Computed values

At the DFT (r2SCAN) level, Sc3CoO (Cmcm) (spin-paired calculation) shows a G of 43.8 GPa and a Young's modulus (Y) of 117 GPa.
According to DFT (r2SCAN), Na2SiTeO6 (R3) has a G of 56 GPa and a Young's modulus (Y) of 143 GPa.
According to r2SCAN+rVV10, LiAl2Te3I (Pma2) has a G of 14 GPa and a Young's modulus (Y) of 36 GPa.
At the r2SCAN+U level, CuTaO3 (C2/m) shows a G of 31 GPa and a Young's modulus (Y) of 80 GPa.
At the DFT (r2SCAN) level, Ti2Ag (I4/mmm) shows a G of 49 GPa and a Young's modulus (Y) of 130 GPa.
At the DFT (r2SCAN) level, Ti2C (Fd-3m) shows a G of 81 GPa and a Young's modulus (Y) of 206 GPa.
At the r2SCAN+U level, Sc2V2O7 (C2/m) shows a G of 54 GPa and a Young's modulus (Y) of 146 GPa.
At the DFT (r2SCAN) level, Gd2Fe2Br (P63/mmc) shows a G of 31 GPa and a Young's modulus (Y) of 81 GPa.
According to DFT (r2SCAN), K2S2O6 (P321) has a G of 10 GPa and a Young's modulus (Y) of 25 GPa.
According to DFT (r2SCAN), TiNbC2 (R-3m) has a G of 210 GPa and a Young's modulus (Y) of 507 GPa.
According to DFT (PBEsol), PbCu2TeS2 (Cmc21) has a G of 7 GPa and a Young's modulus (Y) of 20 GPa.
According to r2SCAN+U+rVV10, K6Na2MnW6O24·12H2O (R-3m) has a G of 12 GPa and a Young's modulus (Y) of 33 GPa.
According to DFT (r2SCAN), MgSc2Se4 spinel has a G of 23 GPa and a Young's modulus (Y) of 63 GPa.
At the r2SCAN+U level, mullite-type Bi2Fe2Al2O9 shows a G of 55 GPa and a Young's modulus (Y) of 141 GPa.
At the DFT (r2SCAN) level, olivine-type Ca2SiS4 shows a G of 21 GPa and a Young's modulus (Y) of 54 GPa.
At the DFT (r2SCAN) level, TiVN (Pmn21) shows a G of 141 GPa and a Young's modulus (Y) of 354 GPa.
According to DFT (r2SCAN), YPd2O4 (I41/a) has a G of 66 GPa and a Young's modulus (Y) of 177 GPa.
At the DFT (r2SCAN) level, Ag2Ga2Se3S (C2) shows a G of 18 GPa and a Young's modulus (Y) of 48 GPa.
According to DFT (r2SCAN), SnGeO4 (P2/c) has a G of 112 GPa and a Young's modulus (Y) of 290 GPa.
According to r2SCAN+U+rVV10, Cu7Mn11O24 (P1) has a G of 58 GPa and a Young's modulus (Y) of 156 GPa.
According to r2SCAN+rVV10, In8BiP7 (F-43m) has a G of 30 GPa and a Young's modulus (Y) of 78 GPa.
According to r2SCAN+rVV10, TaS (R-3m) has a G of 39 GPa and a Young's modulus (Y) of 97 GPa.
According to DFT (r2SCAN), Eu3InO (Pm-3m) has a G of 30.2 GPa and a Young's modulus (Y) of 76 GPa.
At the DFT (r2SCAN) level, Sc2O2S (P63/mmc) shows a G of 75 GPa and a Young's modulus (Y) of 193 GPa.
At the DFT (r2SCAN) level, Ga2Ti7O6 (C2/m) shows a G of 103 GPa and a Young's modulus (Y) of 259 GPa.
At the DFT (r2SCAN) level, BaTi2O5 (Pnma) shows a G of 55 GPa and a Young's modulus (Y) of 142 GPa.
According to DFT (r2SCAN), MoFeP (Pnma) has a G of 154 GPa and a Young's modulus (Y) of 390 GPa.
At the DFT (r2SCAN) level, ordered Zr0.5Ti0.5W2 (F-43m) shows a G of 94 GPa and a Young's modulus (Y) of 248 GPa.
According to r2SCAN+U, CaCoF5 (C2/c) has a G of 32 GPa and a Young's modulus (Y) of 84 GPa.
At the r2SCAN+rVV10 level, YAsO (P4/nmm) shows a G of 75 GPa and a Young's modulus (Y) of 186 GPa.
According to DFT (r2SCAN), MnCu3 (Pm-3m) has a G of 53 GPa and a Young's modulus (Y) of 142 GPa.
At the DFT (r2SCAN) level, LiLaBi2 (P4/nmm) shows a G of 26 GPa and a Young's modulus (Y) of 66 GPa.